Simulation summary

HSE06+D3 run on As2TeZn in R3m, rhombohedral finished: lattice constant a = 3.988 Å, lattice constant c = 21.45 Å, density = 5.780 g/cm³, mean distance to the nearest neighbour = 2.523 Å, shortest distance from As to its first shell of neighbours = 2.459 Å, longest distance from As to its first shell of neighbours = 2.580 Å
PBEsol run on SeSnSr3 in Pm-3m, cubic finished: longitudinal speed of sound in a polycrystal = 3.745 km/s, transverse speed of sound in a polycrystal = 2.198 km/s, elastic Debye temperature = 216.0 K
WC run on BaTiS4 in C2/c, -2% biaxial strain in the (100) plane (remark: doubtful) finished: hole mass (harmonic mean over directions) = 1.008 m_e
rMS-RPBEl run on AgBaFeNaO8V2 in P3m1, trigonal finished: theoretical smallest direct gap = 1.433 eV
r2SCAN+SOC run on CdLi2STe in P3m1, trigonal, (0001) biaxial strain, ε = +1.5% finished: theoretical smallest direct gap = 1.918 eV
SG4 run on Al3SSe2 in P3m1, trigonal (remark: doubtful: it includes the strain energy of another functional's geometry) finished: energy of formation = -0.66 eV per atom
HSE06 run on HgMgSe3TeZn2 in Cc, monoclinic finished: energy of formation = -0.79 eV per atom
AM05 run on Fe2S6Te in P42/mnm, tetragonal, under 10 GPa pressure finished: theoretical band gap = 0.00 eV